Simulation summary

Calculations on tetragonal MgIr4B4 (P4_2/n) with r²SCAN yield a theoretical band gap of 0.0 eV. With DD-r2SCANH with spin-orbit coupling, we obtain for rhombohedral Ra3Lu4O9 (R-3) a theoretical band gap of 5.6 eV. With DD-RSH-CAM with spin-orbit coupling, we obtain for Mg3ZnS4 (P-43m) a theoretical band gap of 5.1 eV. Calculations on hexagonal Ti2SiC (P6_3/mmc) with GGA-PBEsol yield a theoretical band gap of 0.0 eV. Calculations on trigonal Ga2GeTe2 (P3m1) with G0W0 with spin-orbit coupling yield a theoretical band gap of 1.0 eV. With HSE06+D3, we obtain for orthorhombic potassium plumbate (Cmc2_1) a theoretical band gap of 2.9 eV. With r2SCAN+U+rVV10, we obtain for rock-salt manganese sulfide a theoretical band gap of 2.5 eV. Calculations on monoclinic Na2NiTiO4 (P2/m) with r2SCAN+U yield a theoretical band gap of 2.2 eV. In experiments on CuGaS2 (chalcopyrite, I-42d), the band gap is 2.5 eV. Calculations on chalcopyrite CuGaS2 (I-42d) (no spin) with r²SCAN yield a theoretical band gap of 1.2 eV. With HSE, we obtain for Ca2BN (Cmcm) a theoretical band gap of 0.0 eV. Calculations on Zn2GeSe4 (I-42m) with HSE yield a theoretical band gap of 2.5 eV. With r²SCAN, we obtain for hexagonal MgIr2 (P6_3/mmc) a theoretical band gap of 0.0 eV. With r2SCANh, we obtain for Ba16NbP7O24N8 (Cm) a theoretical band gap of 4.7 eV. With HSE, we obtain for Al2SeS2 (Cc) a theoretical band gap of 3.2 eV. With PBE0, we obtain for monoclinic Ba7Cr(O2)8 (Cm) a theoretical band gap of 4.8 eV. Calculations on La3InBr3 (Pm-3m) with r2SCAN+rVV10 yield a theoretical band gap of 0.0 eV. With B3LYP, we obtain for monoclinic Ba7NiTa16O48 (Cm) (non-spin-polarized) a theoretical band gap of 2.9 eV. When As2Se3 (amorphous) is measured, the optical gap is 1.76 eV (298 K, Tauc gap). Calculations on As2Se3 (C2/m) with DD-RSH-CAM with spin-orbit coupling yield a theoretical band gap of 0.9 eV. In experiments on Ru2Ge3 (P-4c2), the band gap is 0.34 eV (tetragonal high-temperature phase, high-temperature phase, gap derived from resistivity, resistivity vs temperature). Calculations on tetragonal Ru2Ge3 with G0W0 with spin-orbit coupling yield a theoretical band gap of 0.8 eV. Calculations on Ti3SnN (Cmcm) with r²SCAN yield a theoretical band gap of 0.0 eV. Calculations on monoclinic Cu2CdSiSe2S2 (C2) with DD-r2SCANH with spin-orbit coupling yield a theoretical band gap of 2.0 eV. In experiments on CdS (P63mc), the band gap is 2.4 eV (295 K). Calculations on wurtzite CdS (P63mc) with DD-RSH-CAM with spin-orbit coupling yield a theoretical band gap of 2.8 eV. With HSE, we obtain for monoclinic Sr2Mg(PO4)2 (P2_1/c) a theoretical band gap of 6.7 eV. With DD-r2SCANH with spin-orbit coupling, we obtain for Zn2SiTe4 (I-42m) a theoretical band gap of 1.9 eV.